First-principles data

r2SCAN gives ScTi2GaC (space group P4/mmm) a states at the Fermi level per eV per atom of its element (Sc 3d) of 0.46, a states at the Fermi level per eV per atom of its element (Ti 3d) of 1.09, a states at the Fermi level per eV per atom of its element (Ga 4s) of 0.002, a states at the Fermi level per eV per atom of its element (Ga 4p) of 0.014 and a states at the Fermi level per eV per atom of its element (C 2p) of 0.045.